Q: What does r2SCAN meta-GGA give for Lu2MoO6 [C2/c]?
A: The work of adhesion at the interface with Ag(001) calculated with the r2SCAN functional is 0.19 J m⁻².

Q: What does r2SCAN meta-GGA give for Mg2TaN3 [Cmc2_1] (partner: Ag(001), face: (0 1 0))?
A: The work of adhesion at the interface with Ag(001) calculated with the r2SCAN functional is 1.25 J m⁻², the r2SCAN wetting ratio with Ag(001) is 0.63 and the interfacial energy with Ag(001) (r2SCAN) is 1.60 J m⁻².

Task: estimate the r2SCAN meta-GGA result for half-Heusler ScPtSb.
Answer: work of adhesion at the interface with Ag(001) calculated with the r2SCAN functional 1.33 J m⁻², interfacial energy with Ag(001) (r2SCAN) 1.07 J m⁻² and r2SCAN wetting ratio with Ag(001) 0.66

Q: What does r2SCAN meta-GGA give for brannerite-type ZnV2O6 [C2/m]?
A: The work of adhesion at the interface with Ag(001) calculated with the r2SCAN functional is 0.46 J m⁻², the interfacial energy with Ag(001) (r2SCAN) is 1.29 J m⁻² and the r2SCAN wetting ratio with Ag(001) is 0.23.

Task: estimate the r2SCAN meta-GGA result for Zn3TeS2 [Cc].
Answer: work of adhesion at the interface with Ag(001) calculated with the r2SCAN functional 0.37 J m⁻², interfacial energy with Ag(001) (r2SCAN) 0.99 J m⁻² and r2SCAN wetting ratio with Ag(001) 0.19

Q: What does r2SCAN meta-GGA give for Cu2SiS3 [Cmc2_1]?
A: The work of adhesion at the interface with Ag(001) calculated with the r2SCAN functional is 0.36 J m⁻².

Task: estimate the r2SCAN meta-GGA result for Zn3Al2S6 [C2] (partner: Ag(001)).
Answer: work of adhesion at the interface with Ag(001) calculated with the r2SCAN functional 0.58 J m⁻²

Task: estimate the r2SCAN meta-GGA result for Cu2AlBSe4 [I-4] (partner: Ag(001), face: (1 0 2)).
Answer: work of adhesion at the interface with Ag(001) calculated with the r2SCAN functional 0.43 J m⁻² and r2SCAN wetting ratio with Ag(001) 0.22

Task: estimate the r2SCAN meta-GGA result for Sc2OSe2 [C2/m] (partner: Ag(001), face: (0 1 0)).
Answer: work of adhesion at the interface with Ag(001) calculated with the r2SCAN functional 0.56 J m⁻², r2SCAN wetting ratio with Ag(001) 0.28 and interfacial energy with Ag(001) (r2SCAN) 0.99 J m⁻²

Q: What does r2SCAN meta-GGA give for Sc6SeO12 [R-3]?
A: The work of adhesion at the interface with Ag(001) calculated with the r2SCAN functional is 0.84 J m⁻², the interfacial energy with Ag(001) (r2SCAN) is 1.13 J m⁻² and the r2SCAN wetting ratio with Ag(001) is 0.42.

Task: estimate the r2SCAN meta-GGA result for BaSb2O6 [P-31m].
Answer: work of adhesion at the interface with Ag(001) calculated with the r2SCAN functional 0.35 J m⁻²

Task: estimate the r2SCAN meta-GGA result for CuBe2GaS4 [I-42m].
Answer: work of adhesion at the interface with Ag(001) calculated with the r2SCAN functional 0.68 J m⁻² and r2SCAN wetting ratio with Ag(001) 0.34

Task: estimate the r2SCAN meta-GGA result for brannerite CdV2O6.
Answer: work of adhesion at the interface with Ag(001) calculated with the r2SCAN functional 0.51 J m⁻², interfacial energy with Ag(001) (r2SCAN) 0.98 J m⁻² and r2SCAN wetting ratio with Ag(001) 0.26

Task: estimate the r2SCAN meta-GGA result for ZnIn2SnO6 [R3].
Answer: work of adhesion at the interface with Ag(001) calculated with the r2SCAN functional 0.81 J m⁻²

Q: What does r2SCAN meta-GGA give for rock-salt SrO [Fm-3m]?
A: The work of adhesion at the interface with Ag(001) calculated with the r2SCAN functional is 0.37 J m⁻², the interfacial energy with Ag(001) (r2SCAN) is 1.25 J m⁻² and the r2SCAN wetting ratio with Ag(001) is 0.19.

Q: What does r2SCAN meta-GGA give for Zr3SiO8 [I-42m]?
A: The work of adhesion at the interface with Ag(001) calculated with the r2SCAN functional is 0.45 J m⁻².